First-principles data

rearranged amorphous Al2O3 with OH, then modified by adding 5.4 HCl per nm², recoil ejection of AlCl3 from the surface, T = 0 K, supercell area 1.11 nm², one trajectory following a 5.273 eV outward normal recoil of the whole AlCl3 species, with its Al atom 1.57 Å deeper than the topmost atom and 1 Al–O bond to the surface; r2SCAN molecular dynamics (remark: may be off, as the trajectory didn't conserve energy well; a learned potential made the glass); maximum atomic displacement in the slab as the AlCl3 clears the surface 1.24 Å
bare TiN(100) + 8.4 F/nm², recoil ejection of TiF from the surface, single trajectory, recoil energy 10.97 eV, whole TiF group kicked along the outward surface normal, 5 Ti–N bonds to the surface, group's Ti atom 1.77 Å below the topmost atom, 0.71 nm² cell, 0 K; r2SCAN molecular dynamics; maximum atomic displacement in the slab as the TiF clears the surface 0.61 Å
(111) surface of aluminum, initially bare, with 3.6 bromine atoms added per square nanometer, recoil ejection of AlBr from the surface, outward-normal kick to the whole AlBr group incl. shared ligands, 9 Al-Al and 1 Br-Al bonds to the surface, Al 2.66 Å below the highest atom, 0.83 nm² cell, 0 K, single trajectory at 3.212 eV recoil; r2SCAN molecular dynamics; maximum atomic displacement in the slab as the AlBr clears the surface 0.44 Å
Si(110), with one H on each top Si atom, then modified (added H: 9.6 per nm²), recoil ejection of SiH3 from the surface, kick along the outward normal to the group SiH3 as a whole, which has 1 Si-Si bond to the surface and whose Si lies 2.44 Å below the highest atom, 1.25 nm² cell at 0 K, one trajectory after a recoil of 8.292 eV; r2SCAN molecular dynamics; maximum atomic displacement in the slab as the SiH3 clears the surface 5.09 Å